DFT results

* trigonal HgMn3SeTe3 [P3m1], same cell size and shape as HgZn3SeTe3: r2SCAN meta-GGA lowest zone-centre optic mode frequency (negative when imaginary) 10.86 1/cm
* tetragonal SrAgGa3 [I4mm]: MACE-MPA-0 (machine-learned potential) lowest zone-centre optic mode frequency (negative when imaginary) 58.67 1/cm
* tetragonal ordered LiIn0.5Ga0.5Se2 [I-4], +3% axial strain in the [001] direction: r2SCAN meta-GGA lowest zone-centre optic mode frequency (negative when imaginary) 69.05 1/cm, ε∞ (isotropic average) 5.377, n∞ (orientational average) 2.319, double refraction (ne − no) 0.104
* orthorhombic ordered Ba0.5Sr0.5Cd2InGa [Amm2]: HSE06 hybrid DFT lowest zone-centre optic mode frequency (negative when imaginary) 43.70 1/cm